Simulation summary

Compound & Symmetry & System & Method & Remark & Result \\
\hline
Tl2HgO2 & C2/m & - & r2SCANh & - & calculated least direct gap 2.24 eV; calculated band gap with spin-orbit coupling 1.89 eV; density 9.19 g/cm³; energy above competing phases 83 meV/atom \\
Ag2FeSbC2O4F12 & Cm & (112) surface & r2SCAN+rVV10 & may be polar & surface energy 0.34 J/m² \\
ZnHf$_{2}$O$_{5}$ & Pca2$_{1}$ & - & r²SCAN & - & net magnetic moment 0.00 μB per atom \\
Cs$_{2}$FeVSe$_{4}$ & P4$_{2}$22 & - & r2SCAN+rVV10 & the magnetic order is undecided & net magnetic moment 0.00 μB per atom \\